Simulation summary

P on O's site in InGaZnO4 (P2/m) (with its cations ordered, on the O site with 3 In + 1 Zn neighbours at a mean 2.12 Å, net spin 0 μB at charge +7 and 1 μB at charge +6, in a metastable form at charge +7) was studied in DFT-r2SCAN (remark: it has rearranged away from the named sites; one charge is never the lowest (negative U); an unsure charge correction; one charge would lose its carrier to a band; such values missed their lab check), where its relaxation energy (charge +7, from the geometry of charge +6) equals 1.13 eV.
Within DFT-r2SCAN, Si-site Os in β-silicon nitride (P63/m, no. 176) (spin state with total moment 2 μB for defect charge +2 and 1 μB for defect charge +1) (remark: the spin is unsure; one charge would lose its carrier to a band; from an extrapolated curve; such values missed their lab check) is found to have a relaxation energy (charge +2, from the geometry of charge +1) of 0.45 eV and a Huang Rhys factor (charge +2, from the geometry of charge +1) of 5.6.
Within DFT-r2SCAN, interstitial Cd in diamond cubic Si (Fd-3m) (net spin 1 μB at charge +1 and 0 μB at charge 0, in a metastable form at charge 0) (remark: one charge is never the lowest (negative U); such values missed their lab check) is found to have a relaxation energy (charge +1, from the geometry of charge 0) of 0.01 eV, a Huang Rhys factor (charge +1, from the geometry of charge 0) of 0.21, an effective phonon energy (charge +1, along the +1/0 configuration coordinate) of 32 meV, a relaxation energy (charge 0, from the geometry of charge +1) of 0.01 eV, a Huang Rhys factor (charge 0, from the geometry of charge +1) of 0.20 and an effective phonon energy (charge 0, along the +1/0 configuration coordinate) of 32 meV.
Within DFT-r2SCAN, O-site Se in monoclinic hafnium oxide (P21/c, no. 14) (O sublattice position coordinated by 3 Hf atoms, mean separation 2.08 Å, total spin magnetization 0 μB (charge state 0), 1 μB (charge state -1)) (remark: one charge would lose its carrier to a band; such values missed their lab check) is found to have a relaxation energy (charge 0, from the geometry of charge -1) of 0.72 eV, a Huang Rhys factor (charge 0, from the geometry of charge -1) of 18, an effective phonon energy (charge 0, along the 0/-1 configuration coordinate) of 30 meV and an effective phonon energy (charge -1, along the 0/-1 configuration coordinate) of 21 meV.